LAK ΔSCF on r2SCAN geometries gives a Ga atom (neighbours O at 1.83, 1.86, 1.87 and 1.93 Å; nearest metal Zn at 2.96 Å; 3.72 Å from the defect) at an O vacancy (charge +2; the missing O was bonded to 1 In and 2 Ga; nearest metals Ga at 1.9 Å, Ga at 2.0 Å, In at 2.6 Å, In at 3.0 Å and Zn at 3.5 Å) in InGaZnO<sub>4</sub> (amorphous, low density, 5.24 g/cm³) (remark: not checked against measurements; a learned potential made the glass; without the cell's charged background, about 0.2 eV higher per unit of positive charge) a ΔBE(Ga 2p) relative to the Ga mean in the defect-free film of 0.68 eV.